Relaxed structures from a DFT study of the etch step SF6(g) → F (on 2 Au) + SF5 (on 2 Au), where the SF5 is held only through its F, with no bond from its S to the surface (SF6 breaking its S-F bond) on bare Au(111)

They can include metastable forms and reference structures, such as a clean host or a free molecule. Learned potentials proposed many of the starting structures, and made any amorphous part.

A slab (Au64F6S), relaxed in r2SCAN+rVV10 with the first 32 atoms held:
71
Lattice="11.5975 0 0 -5.7987 10.0437 0 0 0 25" pbc="T T F"
Au 0 1.674 6
Au 2.899 1.674 6
Au 5.799 1.674 6
Au 8.698 1.674 6
Au -1.45 4.185 6
Au 1.45 4.185 6
Au 4.349 4.185 6
Au 7.248 4.185 6
Au -2.899 6.696 6
Au 0 6.696 6
Au 2.899 6.696 6
Au 5.799 6.696 6
Au -4.349 9.207 6
Au -1.45 9.207 6
Au 1.45 9.207 6
Au 4.349 9.207 6
Au 1.45 0.837 8.367
Au 4.349 0.837 8.367
Au 7.248 0.837 8.367
Au 10.148 0.837 8.367
Au 0 3.348 8.367
Au 2.899 3.348 8.367
Au 5.799 3.348 8.367
Au 8.698 3.348 8.367
Au -1.45 5.859 8.367
Au 1.45 5.859 8.367
Au 4.349 5.859 8.367
Au 7.248 5.859 8.367
Au -2.899 8.37 8.367
Au 0 8.37 8.367
Au 2.899 8.37 8.367
Au 5.799 8.37 8.367
Au 2.89 0.003 10.719
Au 5.787 0.004 10.714
Au 8.694 0.004 10.714
Au 11.592 0.004 10.718
Au 1.443 2.514 10.719
Au 4.341 2.514 10.718
Au 7.24 2.514 10.718
Au 10.14 2.515 10.717
Au -0.008 5.022 10.718
Au 2.894 5.023 10.717
Au 5.792 5.025 10.719
Au 8.69 5.025 10.719
Au -1.458 7.535 10.719
Au 1.442 7.531 10.714
Au 4.344 7.536 10.718
Au 7.242 7.536 10.719
Au -0.009 1.677 13.111
Au 2.89 1.677 13.112
Au 5.788 1.678 13.107
Au 8.69 1.678 13.106
Au -1.459 4.187 13.112
Au 1.441 4.188 13.11
Au 4.341 4.188 13.111
Au 7.24 4.186 13.112
Au -2.908 6.698 13.113
Au -0.01 6.697 13.108
Au 2.892 6.698 13.106
Au 5.792 6.699 13.112
Au -4.358 9.21 13.113
Au -1.461 9.209 13.11
Au 1.439 9.209 13.078
Au 4.341 9.211 13.108
F 7.252 0.385 16.144
F 2.505 8.466 16.236
F 0.278 8.539 16.267
S 1.426 9.194 17.127
F 2.574 9.85 17.979
F 0.349 9.923 18.011
F 1.4 7.962 18.103
